DFT results

## RbLiO (space group P4/nmm, No. 129)
LDA results
remark: doubtful: it includes the strain energy of another functional's geometry
enthalpy of formation: -1.60 eV atom⁻¹

## LaSrMgIn (space group F4̄3m, No. 216)
r²SCAN+rVV10 results
remark: doubtful: it includes the strain energy of another functional's geometry
enthalpy of formation: -0.36 eV atom⁻¹

## BaSr₂NiS₄ (space group C2/c, No. 15)
GAM results
remark: not the ground state; doubtful: it includes the strain energy of another functional's geometry
enthalpy of formation: -1.27 eV atom⁻¹

## NaLuTe₂ (space group R3̄m, No. 166)
GGA-PBEsol results
enthalpy of formation: -1.24 eV atom⁻¹

## Mg3HfZr2Ir3Al3 (space group Imm2)
HSE results
enthalpy of formation: -0.78 eV atom⁻¹

## Cs₂SnZn₂Te₄ (space group C2/m, No. 12)
GGA-PBEsol results
enthalpy of formation: -0.64 eV atom⁻¹

## HfRu₂Sb₂ (space group I4/mmm, No. 139)
HSE results
enthalpy of formation: -0.09 eV atom⁻¹

## MgLa₃Y₂ (space group P4/mmm, No. 123)
optB88-vdW results
enthalpy of formation: 0.00 eV atom⁻¹

## InAl₄P₃As₂ (space group I4̄m2, No. 119)
MS1 results
enthalpy of formation: -0.61 eV atom⁻¹

## InGaS₂ (space group I4/mcm, No. 140)
PET-OMat-S (machine-learned potential) results
enthalpy of formation: -0.58 eV atom⁻¹

## B₃AlP₃As (space group Pmm2, No. 25)
r²SCAN+D3(BJ)-ATM results
enthalpy of formation: -0.29 eV atom⁻¹

## YScSb₂O₈ (space group I4̄m2, No. 119)
GGA-PBEsol results
enthalpy of formation: -2.19 eV atom⁻¹

## Y₃ZnCu₂ (space group P4/mmm, No. 123)
optB88-vdW results
enthalpy of formation: -0.34 eV atom⁻¹

## Re₃S₃SeTe₂ (space group Cm, No. 8)
r²SCAN results
remark: doubtful: it includes the strain energy of another functional's geometry
enthalpy of formation: -0.21 eV atom⁻¹

## CdSiN2 (space group I-42d)
LDA results
remark: doubtful: it includes the strain energy of another functional's geometry
enthalpy of formation: -1.06 eV atom⁻¹

## Ga₅NPAs₃ (space group Cm, No. 8)
GGA-PBEsol results
enthalpy of formation: -0.27 eV atom⁻¹